formula	space group	method	remark	result
trigonal NbWS$_{3}$Se	P3m1	r2SCAN+D3(BJ)	without LO-TO splitting	highest optical phonon frequency at Γ 420 cm⁻¹
monoclinic ordered Ni$_{5}$Sn$_{0.5}$Si$_{0.5}$	C2/m	N12	-	DOS within ~0.4 eV of E$_{F}$ 1.309 states/eV per atom; maximum spin magnetic moment on a single atom 0.000 Bohr magnetons
trigonal Sr$_{3}$OS$_{2}$	P-3m1	HSE06 hybrid DFT	-	mean atomic volume 24 Å^3/atom
CsRb3Co2O4	Amm2	SevenNet-l3i5 (machine-learned potential)	without LO-TO splitting	highest optical phonon frequency at Γ 833 cm⁻¹